Simulation summary

## ZrMnCoSn in F$\bar{4}$3m
PBEsol results
remark: without LO-TO splitting
highest optical phonon frequency at Γ: 237 1/cm

## Sc$_{3}$NiZn$_{2}$ in P4/mmm
LDA results
cell volume per atom: 16.1 Å³ per atom

## SrMgSn$_{2}$Se$_{4}$ in Cmmm
r2SCAN results
cell volume per atom: 26.4 Å³ per atom

## InScPt2Ga2 in P-3m1, at 2.5 GPa
PBEsol results
near-Fermi-level density of states (DOS, window half-width ≈ 0.2 eV): 0.440 states/eV per atom

## Na2LiWO3F3 in R3
HSE06 results
remark: doubtful
orientationally averaged effective hole mass (harmonic average): 5.824 m_0

## RuAl$_{5}$ in P$\bar{3}$m1
PBEsol results
near-Fermi-level density of states (DOS, window half-width ≈ 0.2 eV): 0.449 states/eV per atom
arithmetic mean of the Voigt and Reuss shear moduli: 55.94 GPa
VRH Young's modulus: 142.4 GPa
elastic stiffness coefficient c$_{11}$: 190.9 GPa
elastic stiffness coefficient c$_{12}$: 53.41 GPa
elastic stiffness coefficient c$_{13}$: 65.74 GPa

## Zr$_{2}$S in P6$_{3}$/mmc, at 10 GPa
HSE12s results
cell volume per atom: 18.8 Å³ per atom

## In$_{4}$BNP$_{4}$ in R3m, -1.2% uniaxial strain along [0001]
HSE06 results
computed min. direct gap: 0.229 eV

## SbGaF$_{6}$ in R$\bar{3}$
r2SCAN results
cell volume per atom: 14.1 Å³ per atom

## Ba$_{3}$Ti$_{2}$O$_{7}$ in Imm2, -2% biaxial strain in the (010) plane
SG4 results
cell volume per atom: 13.7 Å³ per atom

## Fe4Co6NiPd5 in P-1
r2SCAN results
remark: doubtful: it includes the strain energy of another functional's geometry
heat of formation: 0.05 eV/atom

## Bi$_{2}$Se$_{2}$ICl in P3m1
HSE06+D3 results
computed min. direct gap: 1.576 eV